Simulation summary

Compound & Symmetry & Case & experiment & Theory & Remark & Result \\
\hline
Cu(111) [Fm$\bar{3}$m] contact on BaAu$_2$O$_4$(110) [I4$_1$/a] & - & - & - & r²SCAN+rVV10 with HSE06 band edges & this method failed a lab check: a barrier's change between two metals on one substrate & E$_c$ − E$_F$ at the interface 0.598 eV; E$_F$ − E$_v$ at the interface 2.41 eV \\
ZrS$_2$/Mo$_{0.5}$W$_{0.5}$Se$_2$ bilayer & - & - & - & r²SCAN+rVV10 with HSE06 band edges & this method failed a lab check: barrier for holes & ΔE$_v$ (Mo$_{0.5}$W$_{0.5}$Se$_2$ relative to ZrS$_2$) 1.48 eV \\
Co(111) [Fm$\bar{3}$m]/Ge$_2$Sb$_2$Te$_5$(0001) [P$\bar{3}$m1] junction & - & - & - & r²SCAN+rVV10 & - & shortest interfacial contact distance 2.63 Å; interfacial dipole 0.971 eV \\
CF/WTe$_2$ bilayer & - & - & - & r²SCAN+rVV10 with HSE06 band edges & this method failed a lab check: barrier for holes & ΔE$_v$ (WTe$_2$ relative to CF) 4.20 eV \\
amorphous HfO$_2$/Ta$_3$V interface & - & - & - & r2SCAN & a learned potential made the glass & vacuum work function of the separated metal slab 3.92 eV; unrelaxed work of adhesion 3.47 J/m^2 \\
Pm-3m YPd3(111) on P63/mmc WSe2(0001) & - & - & - & r²SCAN+rVV10 with HSE06 band edges & this method failed a lab check: a barrier's change between two metals on one substrate & E$_c$ − E$_F$ at the interface 0.476 eV; E$_F$ − E$_v$ at the interface 0.940 eV \\
Pr$_2$O$_3$(0001) [P$\bar{3}$m1]/TeO$_2$(110) [P4$_1$2$_1$2] interface & - & - & - & r²SCAN+rVV10 with HSE06 band edges & 4f levels left out & ΔE$_v$ (Pr$_2$O$_3$ relative to TeO$_2$) -0.466 eV; ΔE$_c$ (Pr$_2$O$_3$ relative to TeO$_2$) 0.604 eV \\
Pb(111) on top of Ti-terminated PbTiO$_3$(100) & - & - & - & r²SCAN+rVV10 & this method failed a lab check: a work of adhesion's change between two substrates & work of separation W$_{sep}$ 0.570 J/m^2; W$_{ad}$ (capped at 2γ_metal) 0.572 J/m^2; contact angle 76.7 deg \\
SrS(100) [Fm$\bar{3}$m]/XeF$_3$(11$\bar{1}$) [P2$_1$/c] junction & - & - & - & r²SCAN+rVV10 & - & work of separation W$_{sep}$ 2.19 J/m^2; shortest interfacial contact distance 2.20 Å; interfacial dipole -3.11 eV \\
Ar(111) [Fm$\bar{3}$m]/Si$_3$N$_4$(0001) [P6$_3$/m] interface & - & - & - & r²SCAN+rVV10 with HSE06 band edges & - & ΔE$_v$ (Ar relative to Si$_3$N$_4$) -4.26 eV; ΔE$_c$ (Ar relative to Si$_3$N$_4$) 0.358 eV \\
Ni2Si on AlGaAs2(001) & - & - & - & r²SCAN with HSE06 band edges & this method failed a lab check: a barrier's change between two contacts on one III–V crystal; this method failed a lab check: a barrier's change between two nitrides or other such compounds on Si or Ge & E$_c$ − E$_F$ at the interface 1.00 eV; E$_F$ − E$_v$ at the interface 0.734 eV \\
IrP$_3$(110) [Im$\bar{3}$]/InGaSb$_2$(100) [P$\bar{4}$m2] [zincblende (110)] junction & - & - & - & r²SCAN+rVV10 & - & work of separation W$_{sep}$ 1.32 J/m^2; shortest interfacial contact distance 2.54 Å \\
V(100) [Im$\bar{3}$m] contact on Ba$_2$In$_2$O$_5$(100) [Ima2] & - & - & - & r²SCAN+rVV10 with HSE06 band edges & this method failed a lab check: a barrier's change between two metals on one substrate & E$_c$ − E$_F$ at the interface 1.42 eV; E$_F$ − E$_v$ at the interface 0.757 eV \\
CaI$_2$/MgAl$_2$S$_4$ bilayer & - & - & - & r²SCAN+rVV10 & - & binding energy E$_b$ 9.38 meV/Å^2; interlayer separation 3.69 Å; interfacial dipole 0.00508 eV \\
Ta$_2$Si(211) [I4/mcm] contact on Cu$_2$ZnSiS$_4$(110) [Pmn2$_1$] & - & - & - & r²SCAN+rVV10 with HSE06 band edges & this method failed a lab check: a barrier's change between two metals on one substrate & E$_c$ − E$_F$ at the interface 1.59 eV; E$_F$ − E$_v$ at the interface 1.11 eV \\
Sn(100) on top of β-gallia-structured Al$_2$O$_3$(100) & - & - & - & r²SCAN+rVV10 with HSE06 band edges & - & E$_c$ − E$_F$ at the interface 2.77 eV \\
Sc$_5$Si$_3$(0001) [P6$_3$/mcm]/TaAs$_2$(100) [C2/m] junction & - & - & - & r²SCAN+rVV10 & - & work of separation W$_{sep}$ 2.93 J/m^2; shortest interfacial contact distance 2.48 Å; ΔΦ (Sc$_5$Si$_3$ relative to TaAs$_2$) -2.49 eV \\
PtTe$_2$/WSSe bilayer & - & - & - & r²SCAN+rVV10 with HSE06 band edges & - & ΔE$_c$ (PtTe$_2$ relative to WSSe) -0.579 eV \\
RhF$_3$(01$\bar{1}$2) [R$\bar{3}$c]/GaF$_3$(01$\bar{1}$2) [R$\bar{3}$c] interface & - & - & - & r²SCAN+rVV10 with HSE06 band edges & - & ΔE$_v$ (RhF$_3$ relative to GaF$_3$) 3.15 eV; ΔE$_c$ (RhF$_3$ relative to GaF$_3$) -1.41 eV \\
IrSi on top of Si(100) & - & - & IrSi on Si: Schottky barrier for electrons 0.91 eV ((111) face, laterally homogeneous, image-force corrected, I/V), Schottky barrier for holes 0.15 eV (p-type) & r²SCAN with HSE06 band edges & - & E$_c$ − E$_F$ at the interface 0.646 eV; E$_F$ − E$_v$ at the interface 0.473 eV \\
Al$_2$O$_3$(01$\bar{1}$2) [R$\bar{3}$c]/AlN(10$\bar{1}$0) [P6$_3$mc] interface & - & - & - & r²SCAN+rVV10 with HSE06 band edges & - & ΔE$_v$ (Al$_2$O$_3$ relative to AlN) -1.45 eV; ΔE$_c$ (Al$_2$O$_3$ relative to AlN) 1.10 eV \\
CaBi2Ta2O9 & Cmc21 & partner: Ag(001), face: (1 1 0) & - & r²SCAN+rVV10 & - & W$_{ad}$ on Ag(001) (r²SCAN+rVV10) 0.64 J/m^2; r2SCAN+rVV10 wetting ratio with Ag(001) 0.25; r2SCAN+rVV10 interfacial energy with Ag(001) 1.97 J/m^2 \\
Ta(100) [Im$\bar{3}$m]/SrGd$_2$O$_4$(001) [Pnma] junction & - & - & - & r²SCAN+rVV10 & - & shortest interfacial contact distance 2.00 Å; interfacial dipole 1.87 eV \\
P63/mmc Ti3Al(0001) on P6/mmm LaCu2(0001) & - & - & - & r²SCAN+rVV10 & - & work of separation W$_{sep}$ 3.44 J/m^2; shortest interfacial contact distance 2.42 Å; ΔΦ (Ti$_3$Al relative to LaCu$_2$) 0.0497 eV \\
P63/mmc Ti2AlN(0001) on P31c Si3N4(10-10) & - & - & - & r²SCAN+rVV10 & this method failed a lab check: work of separation & work of separation W$_{sep}$ 4.53 J/m^2 \\
LiPd(10$\bar{1}$1) [P$\bar{6}$m2] contact on YVO$_4$(100) [I4$_1$/amd] & - & - & - & r²SCAN+rVV10 with HSE06 band edges & this method failed a lab check: a barrier's change between two metals on one substrate & E$_c$ − E$_F$ at the interface 0.329 eV; E$_F$ − E$_v$ at the interface 4.13 eV \\
Sr$_2$Ru$_3$O$_{10}$(100) [C2/m] contact on GeO$_2$(110) [P4$_2$/mnm] & - & - & - & r²SCAN+rVV10 with HSE06 band edges & this method failed a lab check: a barrier's change between two metals on one substrate & E$_c$ − E$_F$ at the interface -0.0804 eV; E$_F$ − E$_v$ at the interface 3.83 eV \\
I4/mmm Bi2O2Te(101) on Cmcm CaSO4(100) & - & - & - & r²SCAN+rVV10 with HSE06 band edges & - & ΔE$_v$ (Bi$_2$O$_2$Te relative to CaSO$_4$) 4.46 eV; ΔE$_c$ (Bi$_2$O$_2$Te relative to CaSO$_4$) -3.56 eV \\
Mg(0001) [P6$_3$/mmc]/SiTe$_2$(0001) [P$\bar{3}$m1] junction & - & - & - & r²SCAN+rVV10 & - & work of separation W$_{sep}$ 1.09 J/m^2; shortest interfacial contact distance 2.70 Å; ΔΦ (Mg relative to SiTe$_2$) -1.19 eV \\
P63/mmc Re(10-10) on P21/c ZrO2(110) & - & - & - & r²SCAN+rVV10 & - & shortest interfacial contact distance 2.00 Å; interfacial dipole 1.48 eV \\
Sc3Ga4 & Immm & (112) surface & - & PBEsol & - & γ$_{surf}$ 1.24 J/m^2 \\
TiGa$_3$(112) [I4/mmm]/Nb$_3$B$_4$(001) [Immm] junction & - & - & - & r²SCAN+rVV10 & - & work of separation W$_{sep}$ 3.71 J/m^2; shortest interfacial contact distance 2.66 Å; ΔΦ (TiGa$_3$ relative to Nb$_3$B$_4$) 0.163 eV \\